1. bare W(110) versus methylated amorphous SiO2 (SiOCH model) with 2.8 Si-CH3 per nm² and 1.4 OH per nm², initial uptake of bis(ethylcyclopentadienyl)ruthenium after the inhibitor butanal (100 Pa; a full layer wherever it stays), 10 Pa precursor partial pressure: transition-state theory on rev-vdW-DF2//r2SCAN+rVV10 (no better than guessing on published processes) (remark: this method missed its lab check on sticking probabilities; first steps on ideal surfaces, not a film's selectivity; one patch of a glass that a learned potential made; the limits are for a further step that takes 1 s or no time; the slab may have a lower form; this approach missed its lab check on selectivity; uptake on SiOCH may be too high; uptake on W(110) may be too high) lower bound on log10(r_uptake on W(110) / r_uptake on SiOCH) at 150 °C -3.6, orders of magnitude by which uptake on W(110) is faster than on SiOCH at 150 °C, upper limit -0.6